Computed values

## a free-standing (101) film of 8 cation layers cut from polar orthorhombic (Pca21) HfO2, polar axis c, with 1 × (O replaced by N on the positive face and O replaced by F on the negative face) per 36 Å² cell
HSE06 on r²SCAN+rVV10 geometries results
remark: not checked against measurements; the k-mesh can miss a band edge
ionisation energy (polarization's positive face): 7.05 eV
ionisation energy (polarization's negative face): 7.78 eV
electron affinity (polarization's positive face): 2.16 eV
electron affinity (polarization's negative face): 2.89 eV
calculated band gap (counting any surface states): 4.9 eV

## freestanding Hf0.5Zr0.5O2 membrane with (100) faces and 8 cation layers, derived from the tetragonal P42/nmc polymorph, 1 O replaced (2 F for each) per 37 Å² surface cell per side, layer-by-layer Hf/Zr ordering, indices of the 3.6 × 3.6 × 5.2 Å bulk cell
r²SCAN+rVV10 results
remark: not checked against measurements; it may have no barrier to the lower form; only metastable; the k-mesh can miss a band edge
ionisation energy (mean of both faces): 8.26 eV
electron affinity (mean of both faces): 3.64 eV
calculated band gap (counting any surface states): 4.6 eV

## vacuum-separated ZrO2 (001) slab containing 6 cation planes and constructed from the non-centrosymmetric orthorhombic structure (space group Pca2_1), polar along c, 2 F⁻_ads (positive face) and 2 F_O (negative face) per 27 Å² surface cell, polarity labels refer to the as-cut slab
HSE06 on r²SCAN+rVV10 geometries results
remark: not checked against measurements; the film left that phase as it relaxed, and what it became depends on the search; the k-mesh can miss a band edge
ionisation energy (polarization's positive face): 8.37 eV
ionisation energy (polarization's negative face): 8.37 eV
electron affinity (polarization's positive face): 3.13 eV
electron affinity (polarization's negative face): 3.13 eV
calculated band gap (counting any surface states): 5.2 eV

## a free-standing (001) film of 3 cation layers cut from rutile (P42/mnm) TiO2, bare, held to its symmetry
one-shot HSE06 on r²SCAN+rVV10 orbitals and geometries results
remark: not checked against measurements; keeps its phase only while its symmetry is held; the k-mesh can miss a band edge
ionisation energy (mean of both faces): 6.38 eV